HSE06 hybrid DFT run on α-Ge, interstitial vanadium, at the measured lattice, charge +2, spin 3/2, about Td symmetry, nucleus: V with 10 Ge at 2.58 to 2.86 Å, part of the defect and with the most spin (remark: transition-metal guests' couplings missed their lab check; the orbital term is left out, and may be large) finished: principal ⁵¹V hyperfine value (smallest in size) = -74.8 MHz, principal ⁵¹V hyperfine value (middle in size) = -74.8 MHz, principal ⁵¹V hyperfine value (largest in size) = -74.8 MHz, core-polarization part of the isotropic ⁵¹V hyperfine coupling = -206 MHz